At the rev-vdW-DF2 level, Ir(cyclo[CCHCHCHCH]) on the Ir(100) surface (remark: this method missed its lab check; an adsorbate's ring lies on the surface, and has nearly left its metal) shows an E_form (ref. Ir(s), CH₄(g), H₂(g)) of 4.71 eV.